| Crystal | System | Method | Remark | Result |
|---|---|---|---|---|
| the aqueous cleavage of the Si-N bond of Si(SiH3)2(NH2)-NHSiH3 (a cluster model of silicon-rich nitride) by water (helped by H3PO4) | 3 further explicit waters, etchant at 1 mol/L, associative path | ωB97M-V/C-PCM//B3LYP-D4 | this method missed its lab check; in ωB97M-V/SMD it lies below a neighboring minimum, so is no barrier from that side | Gibbs energy of the fourth transition state relative to the separated reactants (H transfer, 25 °C) 7.5 kJ/mol |
| aqueous reaction of the HF2⁻ ion with HfF3–OSi(OH)3 (a molecular model of hafnium silicate) to cleave the Hf–O linkage | pathway with the entering group first bound to the metal, at 1 M etchant with 3 more explicit waters | ωB97M-V/SMD//B3LYP-D4 | this method missed its lab check; includes the metal's uptake of water; the metal may hold too few waters; forms with a further bridge, which can be much lower, were left out | Gibbs energy of the fourth transition state relative to the separated reactants (Hf-O breaks, 25 °C) -114.1 kJ/mol |
| H2O2-driven scission of the Hf–O bond of Hf(OH)3–OZr(OH)3, a cluster model of doped or mixed HfO2, in aqueous solution without O–O scission | pathway with the entering group first bound to the metal, at 1 M etchant with 3 more explicit waters | ωB97M-V/C-PCM//B3LYP-D4 | this method missed its lab check; includes the metal's uptake of water; the metal may hold too few waters; forms with a further bridge, which can be much lower, were left out | Gibbs energy of the fourth transition state relative to the separated reactants (Hf-O breaks and H transfer, 25 °C) -93.5 kJ/mol; Gibbs energy of the product complex relative to the separated reactants (25 °C) -114.8 kJ/mol |
| the aqueous cleavage of the Si-O bond of SiF3-OTi(OH)3 (a cluster model of a silicate of Ti) by HF | 3 further explicit waters, etchant at 1 mol/L, associative path | PBE0-D3(BJ)/SMD//B3LYP-D4 | this method missed its lab check; in ωB97M-V/SMD it lies below a neighboring minimum, so is no barrier from that side; includes the metal's uptake of water; the metal may hold too few waters; forms with a further bridge, which can be much lower, were left out | Gibbs energy of the fourth transition state relative to the separated reactants (H transfer, 25 °C) 12.0 kJ/mol |
| HF-mediated cleavage, with H3PO4, of the Si–O bond in the SiO_xN_y cluster Si(NH2)2(OH)–OSiH3 in aqueous solution | extra explicit H2O: 3, etchant: 1 mol/L, preassociated, mechanism: associative | LC-ωPBE-D3(BJ)/SMD//B3LYP-D4 | this method missed its lab check; in ωB97M-V/SMD it lies below a neighboring minimum, so is no barrier from that side | Gibbs energy of the fourth transition state relative to the separated reactants (H transfer, 25 °C) -79.7 kJ/mol; Gibbs energy of the fifth transition state relative to the separated reactants (H transfer, 25 °C) -74.1 kJ/mol |
| scission of the Si-N bond of Si(NH2)F2-N(SiH3)2 (a Si3N4 model cluster) by H2PO4⁻ in aqueous solution | plus 3 explicit H2O, etchant conc. 1 M, proceeding associatively | r2SCAN-D4/SMD//B3LYP-D4 | this method missed its lab check; in ωB97M-V/SMD it lies below a neighboring minimum, so is no barrier from that side | Gibbs energy of the fourth transition state relative to the separated reactants (H transfer, 25 °C) -43.8 kJ/mol |